Simulation summary

[DFT-r2SCAN] NaAu4Cd2 (I4/mmm), (110) surface: surface energy = 0.72 J/m2
[DFT-r2SCAN] α-Si3N4 (P31c), (10-12) surface: surface energy = 2.94 J/m2 [experiment: Si3N4 (phase not stated): mean surface energy 1.8 J/m² (clean powder surface)]